compound	system	method	remark	E_f (q = 0) [eV]
interstitial O near the interface of SiO2 on Si(111)	0.6 Å into the Si from interface 1, bonded to 2 Si at charge 0, bonded to 2 Si at charge -2, Fermi level at the VBM of Si, against O2 molecules	HISS	one site in one model; not checked against measurements	-4.07